Simulation summary

Calculations on tetragonal silver gallium sulfide with HSE06@PBE yield a theoretical smallest direct gap of 2.147 eV. Experiment gives AgGaS2 (I-42d) a band gap of 2.62 eV (298 K).
Calculations on a sheet of HfO2 with GGA-PBEsol yield a hole mass (harmonic mean over directions) of 1.659 m_e.
Calculations on a freestanding sheet of palladium ditelluride (in-plane εxx = εyy = +2%) with MACE-MPA-0 (machine-learned potential) yield a lowest optical phonon at the zone centre (negative if imaginary) of 45.52 cm⁻¹.
Calculations on W2Nb2Se5Te3 (P3m1) with rSCAN yield a density of states within about 0.4 eV of the Fermi level of 0.405 states/eV per atom.
Calculations on MoWS6 (P4mm) with GGA-PBEsol yield a formation energy of -0.06 eV/atom.
With GGA-PBE, we obtain for Mo2C (Pbcn) (-3% uniaxial strain along [100]) a longest distance from Mo to its first shell of neighbours of 2.126 Å and a mean transverse strain of 1.030 %.
Calculations on SnHg2Se4 (I-4) ((001) biaxial strain, ε = -1%) with DFT-LDA yield a lattice constant a of 5.671 Å, a lattice constant c of 11.54 Å, a density of 7.477 g/cm³, a mean distance to the nearest neighbour of 2.579 Å, a shortest distance from Se to its first shell of neighbours of 2.551 Å and a longest distance from Se to its first shell of neighbours of 2.650 Å. As measured, unstrained SnHg2Se4 (thiogallate (defect chalcopyrite), I-4) has a = 5.78 Å and a density of 7.03 g/cm³ (directly measured density).
Calculations on TaW5N6 (C2/m) with GGA-PBEsol (remark: doubtful: it includes the strain energy of another functional's geometry) yield a formation energy of -0.55 eV/atom.
Calculations on HfCsF3 (Pm-3m) with GGA-PBEsol yield a density of 7.263 g/cm³, a mean distance to the nearest neighbour of 2.373 Å, a lattice constant a of 4.383 Å and a mean distance from the Hf site to its 6 nearest neighbours of 2.192 Å.
With HSE, we obtain for Ge2BiSbTe5 (Cm) (remark: doubtful: the gap is so narrow that the bands may be crossed or inverted) a theoretical band gap of 0.11 eV.
With vdW-DF, we obtain for α-CrSr2O4 (I4/mmm) (remark: not the ground state) a largest spin moment on one atom of 1.815 μB.
With PBE+U, we obtain for Fe4As2O9 (P21/c) a lattice constant a of 6.014 Å, a lattice constant b of 8.353 Å, a lattice constant c of 8.004 Å and a β of the conventional cell of 90.10 °.